Calculated properties

RPBE gives interstitial F at the Σ5 (310)[001] symmetric tilt grain boundary in fluorite CoSi2 (1.12 solute atoms per nm²) (remark: not checked against measurements; a lower structure may exist) a segregation energy from the same sort of site in bulk CoSi2 (negative if bound) at the most stable site of -1.36 eV.